DFT results

CaCdSn [P-62m], (10-10) surface, ending in Ca over Sn by r2SCAN → surface energy σ 0.91 J/m²
Y2HfO5 [Cmcm], (001) surface, ending in Y over O by r2SCAN → surface energy σ 1.44 J/m²
Ag2P2O7 [C2/m], (1 1 0) facet, top layer 2 O, then Ag by r2SCAN → surface energy σ 0.50 J/m²
AgSbTe2 [R-3m], (10-14) facet, top layer AgSbTe2, then AgSbTe2 by r2SCAN+rVV10 → surface energy σ 0.40 J/m²
ZrMo2 Laves phase, (1 1 1) facet, top layer a half layer of Mo, then Zr by r2SCAN → surface energy σ 2.90 J/m²
ZrFe2Zn20 [Fd-3m], (1 0 0) facet, top layer a half layer of Fe2Zn2, then Zn by r2SCAN → surface energy σ 1.41 J/m²
perovskite LaPdO3, (1 0 0) facet, top layer 2 O, then La by r2SCAN → surface energy σ 0.87 J/m²
BaPd2O3 [I4_1/amd], (1 1 0) facet, top layer a half layer of Pd, then BaO3 by r2SCAN → surface energy σ 1.25 J/m²
PbSb2Te4 [R-3m], (10-14) surface, ending in Te over Sb by r2SCAN+rVV10 → surface energy σ 0.39 J/m²
BaCuSb [P6_3/mmc], (10-12) facet, top layer CuSb, then 2 Ba by r2SCAN+rVV10 → surface energy σ 0.77 J/m²
K2Mo2O7 [P-1], (0 1 0) facet, top layer 2 O, then K by r2SCAN → surface energy σ 0.43 J/m²
La3Ag2In4 [C2/m], (0 1 0) facet, top layer La3Ag2In4, then La3Ag2In4 by r2SCAN → surface energy σ 1.04 J/m²
tetragonal Ag2HgI4, (1 1 0) facet, top layer a half layer of AgI2, then I by r2SCAN+rVV10 → surface energy σ 0.25 J/m²
Bi2TiO5 [Pnma], (1 0 1) facet, top layer a half layer of O, then O, Ti, a half layer of O and Bi by r2SCAN → surface energy σ 0.50 J/m²
Sr3Ir4In4 [I-43m], (110) surface, ending in half a plane of Sr over In by r2SCAN → surface energy σ 1.08 J/m²
Ba2Mg2P3 [C2/m], (1 0 -1) facet, top layer Mg, then BaP by r2SCAN+rVV10 → surface energy σ 0.66 J/m²
cubic Laves phase CaAl2, (1 1 0) facet, top layer a half layer of Al, then CaAl by r2SCAN → surface energy σ 1.06 J/m²
NaNd3GeS7 [P6_3], (10-10) facet, top layer S, then S and Nd by r2SCAN → surface energy σ 0.69 J/m²
KMo6S8 [R-3], (10-11) facet, top layer a half layer of K, then S by r2SCAN → surface energy σ 0.38 J/m²
CaIrO4 [P21], (001) surface, ending in Ca over 2 O by r2SCAN → surface energy σ 1.08 J/m²
Li2CdSiO4 [Pmn21], (010) surface, ending in Li2O2 over O by r2SCAN → surface energy σ 0.56 J/m²
hexagonal Y2O2S [P-3m1], (01-11) surface, ending in O over Y by r2SCAN → surface energy σ 0.81 J/m²
LiCu2Si [Fm-3m], (1 1 0) facet, top layer LiCu2Si, then LiCu2Si by r2SCAN → surface energy σ 1.13 J/m²
Zr5Mo [C2/m], (1 0 0) facet, top layer Zr, then Zr and ZrMo by r2SCAN → surface energy σ 1.37 J/m²
Mn3SiO4F2 [Pnma], (2 1 0) facet, top layer Mn, then F (out of OF), O (out of OF) and MnSiO2 by r2SCAN+U → surface energy σ 1.00 J/m²
Tm2MgGe2 [P4/mbm], (1 0 0) facet, top layer a half layer of Mg, then Ge by r2SCAN → surface energy σ 1.31 J/m²
TlBe2(BO3)F2 [R32], (10-14) facet, top layer O, then Be by r2SCAN → surface energy σ 0.50 J/m²
CuPt-type PtAg, (10-11) facet, top layer a half layer of Pt, then Ag by r2SCAN → surface energy σ 1.53 J/m²
RuIrPdPt [P4mm], (100) surface, ending in half a plane of RuPd over IrPt by r2SCAN → surface energy σ 2.61 J/m²
ordered SnSe1.5S0.5 [P-1], (1 0 -1) facet, top layer Se (out of Sn2Se3), then S, Sn2Se2 (out of Sn2Se3) and Sn2Se3 by r2SCAN+rVV10 → surface energy σ 0.37 J/m²
ErPtSn [P-62m], (10-10) facet, top layer Er, then Pt by r2SCAN → surface energy σ 1.40 J/m²
paramelaconite (Cu4O3), (1 0 0) facet, top layer a half layer of Cu, then Cu2O3 by r2SCAN → surface energy σ 0.99 J/m²